When the (010) face of SnLiBr3 [P2_1/m] (8.6-Å-thick slab) is calculated with HISS, the electron affinity (EA) is 2.87 eV. We ran WC on the (010) face of Sc2Te3 [P2_1/m] (4.1-Å-thick slab) (remark: doubtful: it includes the strain energy of another functional's geometry) and found that its specific surface energy is 0.48 J/m². We ran hybrid DFT (HSE06) on Rb substituting for Ba (site 1 of 2) in BaAlGe [P63/mmc] (1 in 16) and found that its N(E) within ~0.4 eV of EF is 0.393 states/eV per atom. We ran hybrid DFT (HSE06) on the (110) face of MoPAs [C2/m] (5.9-Å-thick slab) and found that its N(E) within ~0.2 eV of EF is 0.357 states/eV per atom. When the (100) face of Co2N [Pnnm] (8.4-Å-thick slab) is calculated with DFT-PBEsol (remark: doubtful: the average over energy may be far from the value at the Fermi level itself, and can even change the other way), the N(E) within ~0.2 eV of EF is 1.081 states/eV per atom. When MnHf4 [I4/m] is calculated with DFT (LDA), the N(E) within ~0.4 eV of EF is 1.069 states/eV per atom. When the (10-10) face of VMoC2 [P-3m1] (5.0-Å-thick slab) is calculated with DFT (r2SCAN), the vacuum work function is 4.40 eV. We ran hybrid DFT (HSE06) on ordered LiGaSTe0.5Se0.5 [P1] and found that its density is 3.810 g cm⁻³, its ⟨dNN⟩ is 2.385 angstrom, its mean nearest-neighbour (NN) distance of tellurium for a coordination number of 4 is 2.664 angstrom and its mean nearest-neighbour (NN) distance of selenium for a coordination number of 4 is 2.508 angstrom.